Compound  Functional  C-C distance in the transition state (breaking bond) [Å]  Magnitude of the transition state's imaginary frequency (rigid slab) [cm-1]  Net Bader charge on the adsorbate in the transition state [e]  Zero-point correction to the forward barrier [eV]
the reaction CCCC* → CCC* + C* on Ru(10-15)  rev-vdW-DF2  2.08  499  -1.66  -0.06
ring cleavage of surface-bound cyclo[CCH(O)CHCHCH] to give the open-chain species CCHCHCHCHO* on Rh(211)  rev-vdW-DF2  1.91  524  -0.76  -0.10
the reaction CHCC* → CH* + C2* on Mo(110)  rev-vdW-DF2  1.95  398  -2.01  -0.05
CCHCHCCCO(a) → CCHCHCC(a) + CO(a) on the iridium (211) surface  rev-vdW-DF2  1.79  365  -0.90  -0.07